{"formula": "N incorporated on Ge or Si sites at the boundary between the Si0.5Ge0.5 layer and the underlying Si(111)", "case": "1.95×10¹⁴ cm⁻²", "xc": "DFT (r2SCAN)", "remark": "another sort of site lies lower; the alloy is an ordered stand-in", "energy at an interstitial site in the interface with respect to the main interfacial site [eV]": -0.18, "ΔE vs. main interface site (Ge site, Si0.5Ge0.5 atomic layer 1) [eV]": 0.00, "ΔE vs. main interface site (Si site, Si0.5Ge0.5 atomic layer 1) [eV]": 0.01, "energy difference ΔE (Ge site in the bulk-like region of Si0.5Ge0.5 minus main interfacial site) [eV]": 0.26, "energy difference, bulk interstitial in Si0.5Ge0.5 minus principal interface site [eV]": -0.29}
{"formula": "N-on-Sb substitutional defect at the interface of InAs on (001)-oriented GaSb", "case": "1.33×10¹⁴ cm⁻²", "xc": "hybrid DFT (HSE06)", "energy difference ΔE (Sb site in the bulk-like region of GaSb minus main interfacial site) [eV]": 0.27, "ΔE vs. main interface site (Sb site, GaSb atomic layer 1) [eV]": 0.00}
{"formula": "Se incorporated on Ge or Si sites at the boundary between the Si0.5Ge0.5 layer and the underlying Si(110)", "case": "1.19×10¹⁴ cm⁻²", "xc": "DFT (r2SCAN)", "remark": "the alloy is an ordered stand-in", "energy at the Ge site in the second atomic layer of Si0.5Ge0.5 relative to the main interface site [eV]": 0.03, "energy difference ΔE (Ge site in the bulk-like region of Si0.5Ge0.5 minus main interfacial site) [eV]": 0.00}
{"formula": "N incorporated on Ge or Si sites at the boundary between the Si0.75Ge0.25 layer and the underlying Si(001)", "case": "1.69×10¹⁴ cm⁻²", "xc": "DFT (r2SCAN)", "remark": "another sort of site lies lower; the alloy is an ordered stand-in; a nearly equal site gives another shift", "ΔE vs. main interface site (Si site, Si0.75Ge0.25 atomic layer 1) [eV]": 0.07, "energy at an interstitial site in the interface with respect to the main interfacial site [eV]": -0.32, "energy at the Ge site in the second atomic layer of Si0.75Ge0.25 relative to the main interface site [eV]": 0.04, "energy at the Si site in the second atomic layer of Si0.75Ge0.25 relative to the main interface site [eV]": 0.00, "energy difference, bulk interstitial in Si0.75Ge0.25 minus principal interface site [eV]": -0.31, "energy difference ΔE (Si site in the bulk-like region of Si0.75Ge0.25 minus main interfacial site) [eV]": 0.05}
{"formula": "type-B NiSi2 contact on Si(111), NiSi2(111)∥Si(111), with C dopant atoms on interfacial Si sites", "case": "1.95×10¹⁴ cm⁻²", "xc": "DFT (r2SCAN)", "remark": "another sort of site lies lower; a lone dopant may differ; an idealized interface; this method failed its lab check", "energy on the substitutional site in the interior of Si relative to the main interface site [eV]": -0.02, "energy change on moving the solute from the main interface site to a substitutional site in the 6th Si atomic layer [eV]": -0.01, "ΔE (substituting for Si in Si atomic layer 3, relative to the main interface site) [eV]": 0.02, "energy at the substitutional site in the second Si atomic layer relative to the main interface site [eV]": 0.01, "total energy with the impurity replacing Si in the first atomic layer of Si minus that with it at the main interface site [eV]": 0.00, "energy difference, bulk interstitial in NiSi2 minus principal interface site [eV]": 1.69}
{"formula": "C in place of Si at the interface of GaP on Si(001)", "case": "1.69×10¹⁴ per cm²", "xc": "hybrid DFT (HSE06)", "energy on the substitutional site in the interior of Si relative to the main interface site [eV]": 0.38, "energy at the substitutional site in the second Si atomic layer relative to the main interface site [eV]": 0.00}
{"formula": "Tl incorporated on Ge or Si sites at the boundary between the Si0.75Ge0.25 layer and the underlying Si(110)", "case": "1.19×10¹⁴ cm⁻²", "xc": "DFT (r2SCAN)", "remark": "the alloy is an ordered stand-in", "energy on the substitutional site in the interior of Si relative to the main interface site [eV]": 0.09, "substitutional impurity energy in the fifth atomic plane of silicon, referenced to the principal interfacial site [eV]": 0.09, "ΔE (substituting for Si in Si atomic layer 3, relative to the main interface site) [eV]": 0.06, "total energy with the impurity replacing Si in the first atomic layer of Si minus that with it at the main interface site [eV]": 0.03, "ΔE vs. main interface site (Si site, Si0.75Ge0.25 atomic layer 1) [eV]": 0.00, "energy at the Si site in the second atomic layer of Si0.75Ge0.25 relative to the main interface site [eV]": 0.00}
{"formula": "F interstitial at the Sc3Si5(11-20)/Si(001) interface", "case": "1.12×10¹⁴ cm⁻²", "xc": "DFT (r2SCAN)", "remark": "another sort of site lies lower; an idealized interface; this method failed its lab check", "energy of an interstitial in bulk Si relative to the main interface site [eV]": 2.30, "energy at an interstitial site in the interface with respect to the main interfacial site [eV]": 0.00, "ΔE(X_Si, interface) vs. main interface site [eV]": -0.12, "energy difference ΔE (Si site in the bulk-like region of Sc3Si5 minus main interfacial site) [eV]": 0.23, "energy difference, bulk interstitial in Sc3Si5 minus principal interface site [eV]": 0.61}
{"formula": "Ge_Si at the Sc3Si5(11-20)/Si(001) interface", "case": "1.12×10¹⁴ cm⁻²", "xc": "DFT (r2SCAN)", "remark": "an idealized interface; this method failed its lab check", "energy on the substitutional site in the interior of Si relative to the main interface site [eV]": 0.22, "energy change on moving the dopant from the main interface site to the Si lattice site in the seventh atomic layer on the Si side [eV]": 0.21, "ΔE (substituting for Si in Si atomic layer 3, relative to the main interface site) [eV]": 0.19, "total energy with the impurity replacing Si in the first atomic layer of Si minus that with it at the main interface site [eV]": 0.00, "ΔE vs. main interface site (Si site, Sc3Si5 atomic layer 1) [eV]": 0.03, "relative energy ΔE at the substitutional Si site in the third atomic layer of Sc3Si5 (main interface site taken as zero) [eV]": 0.19}
{"formula": "C_P at the Au(001)/InP(001) interface", "case": "1.43×10¹⁴ cm⁻²", "xc": "hybrid DFT (HSE06)", "remark": "a lone dopant may differ; an idealized interface; the same calculation in r2SCAN failed its lab check on Si and Ge", "energy difference ΔE (P site in the bulk-like region of InP minus main interfacial site) [eV]": 0.75, "energy on the P site in the fourth atomic layer of InP relative to the main interface site [eV]": 0.20, "energy at the P site in the second atomic layer of InP relative to the main interface site [eV]": 0.00}
{"formula": "Te in place of Ge or Si at the interface of Ge on Si(111)", "case": "1.95×10¹⁴ per cm²", "xc": "hybrid DFT (HSE06)", "energy on the substitutional site in the interior of Si relative to the main interface site [eV]": 0.01, "ΔE (substituting for Si in Si atomic layer 3, relative to the main interface site) [eV]": 0.01, "energy at the substitutional site in the second Si atomic layer relative to the main interface site [eV]": 0.00, "energy on the substitutional site in the interior of Ge relative to the main interface site [eV]": 0.23}
{"formula": "As in place of Ge or Si at the interface of CoSi2(001) on Si0.5Ge0.5(001)", "case": "1.62×10¹⁴ per cm²", "xc": "DFT (r2SCAN)", "remark": "a nearly equal site gives another shift; the contact is strongly strained; an idealized interface; this method failed its lab check", "energy difference ΔE (Si site in the bulk-like region of Si0.5Ge0.5 minus main interfacial site) [eV]": 0.81, "energy difference ΔE (Ge site in the bulk-like region of Si0.5Ge0.5 minus main interfacial site) [eV]": 0.73, "energy at the Ge site in the seventh atomic layer of Si0.5Ge0.5 relative to the main interface site [eV]": 0.67, "relative energy ΔE at the substitutional Si site in the third atomic layer of Si0.5Ge0.5 (main interface site taken as zero) [eV]": 0.44, "ΔE vs. main interface site (Si site, Si0.5Ge0.5 atomic layer 1) [eV]": 0.07, "ΔE vs. main interface site (Ge site, Si0.5Ge0.5 atomic layer 1) [eV]": 0.02}